First-principles data

PET-OMat-S (machine-learned potential) run on monoclinic Hf4S5Te3 (No. 8) finished: min. optical phonon freq. at Γ (imag. as negative) = 47.69 cm-1
r²SCAN run on monoclinic cadmium mercury telluride CdHg2Te3 (No. 5) finished: min. optical phonon freq. at Γ (imag. as negative) = 21.46 cm-1
PBE+D3(BJ) run on rhombohedral MoS2Se2W (No. 160), under 1 GPa finished: min. optical phonon freq. at Γ (imag. as negative) = 33.97 cm-1
PBE run on tetragonal BrIK2 (No. 123), shear strain of +6.75% between the [100] and [001] directions finished: min. optical phonon freq. at Γ (imag. as negative) = 23.67 cm-1, relative permittivity ε_r (electronic contribution, averaged over directions) = 3.023
SevenNet-l3i5 (machine-learned potential) run on monoclinic yttrium gallium aluminum nitride YGaAl2N4 (No. 10) finished: min. optical phonon freq. at Γ (imag. as negative) = 80.40 cm-1
rigid-ion Morse (force field) run on tetragonal nickel oxide NiO (No. 131) finished: min. optical phonon freq. at Γ (imag. as negative) = 99.33 cm-1
MACE-MPA-0 (machine-learned potential) run on Co4GeSi3 (R3), +1.5% uniaxial strain along [0001] finished: min. optical phonon freq. at Γ (imag. as negative) = 158.5 cm-1
PBEsol run on rhombohedral ClPbSbSn (No. 160), +1% (0001) biaxial strain finished: min. optical phonon freq. at Γ (imag. as negative) = 55.78 cm-1
SevenNet-0 (machine-learned potential) run on NiSi (Pmmn) (remark: doubtful: it relaxed to a cell whose proportions differ from the given one's by over 8%) finished: min. optical phonon freq. at Γ (imag. as negative) = 159.2 cm-1
PET-MAD-S 1.6 (machine-learned potential) run on cubic C3NTi4 (No. 221), +1.5% [001] uniaxial strain finished: min. optical phonon freq. at Γ (imag. as negative) = 239.1 cm-1
LDA run on hexagonal In2SSe (No. 187) finished: min. optical phonon freq. at Γ (imag. as negative) = 23.63 cm-1
Stillinger-Weber (force field) run on CdZnSSe (Pmm2) finished: min. optical phonon freq. at Γ (imag. as negative) = 126.2 cm-1
PBEsol run on tetragonal niobium arsenide NbAs (No. 109), +2.4% (001) biaxial strain finished: min. optical phonon freq. at Γ (imag. as negative) = 145.0 cm-1
revPBE run on trigonal gallium aluminum phosphide GaAlP2 (No. 156) finished: min. optical phonon freq. at Γ (imag. as negative) = 92.93 cm-1, relative permittivity ε_r (electronic contribution, averaged over directions) = 9.164, polarization-averaged long-wavelength refractive index = 3.027
PBEsol run on cubic AlB3P4 (No. 215), uniaxially strained by +1.5% along [111], zero transverse strain finished: min. optical phonon freq. at Γ (imag. as negative) = 209.2 cm-1
MACE-MPA-0 (machine-learned potential) run on rhombohedral ruthenium nickel silicide RuNiSi4 (No. 166) finished: min. optical phonon freq. at Γ (imag. as negative) = 59.24 cm-1
PBEsol+D3(BJ) run on Te-I, +2% (0001) biaxial strain finished: min. optical phonon freq. at Γ (imag. as negative) = 75.43 cm-1
PET-MAD-S 1.6 (machine-learned potential) run on rhombohedral lead silicide Pb3Si (No. 160) finished: min. optical phonon freq. at Γ (imag. as negative) = 24.92 cm-1
PBE+D3(BJ) run on InGaSe2 (P-3m1), +1.2% biaxial strain in the (0001) plane finished: min. optical phonon freq. at Γ (imag. as negative) = 19.32 cm-1
MACE-MPA-0+D3(BJ) (machine-learned potential) run on CdCl2-type Cl2Ni, -3% (0001) biaxial strain finished: min. optical phonon freq. at Γ (imag. as negative) = 156.5 cm-1
MACE-MPA-0 (machine-learned potential) run on InSc3O6 (Cm) finished: min. optical phonon freq. at Γ (imag. as negative) = 65.58 cm-1
MACE-MPA-0 (machine-learned potential) run on NaCl-type ScSe, +2.4% [111] uniaxial strain finished: min. optical phonon freq. at Γ (imag. as negative) = 188.7 cm-1
PBEsol run on rhombohedral Al2PSb (No. 160), under 4 GPa finished: min. optical phonon freq. at Γ (imag. as negative) = 59.15 cm-1
PBEsol run on cubic C4Si3Sn (No. 215), -1% (111) biaxial strain finished: min. optical phonon freq. at Γ (imag. as negative) = 217.3 cm-1, relative permittivity ε_r (electronic contribution, averaged over directions) = 7.978, polarization-averaged long-wavelength refractive index = 2.825
PBEsol run on cubic P2RbSb (No. 227) finished: min. optical phonon freq. at Γ (imag. as negative) = -142.3 cm-1
MACE-MPA-0 (machine-learned potential) run on tetragonal potassium yttrium tin oxide KYSn2O6 (No. 123) finished: min. optical phonon freq. at Γ (imag. as negative) = -120.4 cm-1
PET-OMAD-S (machine-learned potential) run on TiWSiGe (Pmm2) finished: min. optical phonon freq. at Γ (imag. as negative) = 102.9 cm-1
PBE run on tungsten selenide WSe2, freestanding sheet finished: min. optical phonon freq. at Γ (imag. as negative) = 167.9 cm-1
MACE-MPA-0+D3(BJ) (machine-learned potential) run on rhombohedral GeMg2O6Si (No. 146) finished: min. optical phonon freq. at Γ (imag. as negative) = 236.7 cm-1
PBE run on ScAl3N4 (P-43m), on the lattice of GaAl3N4 finished: min. optical phonon freq. at Γ (imag. as negative) = 265.6 cm-1, relative permittivity ε_r (electronic contribution, averaged over directions) = 5.307
PBE run on cubic scandium tin germanide Sc3SnGe (No. 221) finished: min. optical phonon freq. at Γ (imag. as negative) = 37.30 cm-1
r²SCAN run on tetra-auricupride (AuCu), +0.5% (001) biaxial strain finished: min. optical phonon freq. at Γ (imag. as negative) = 137.3 cm-1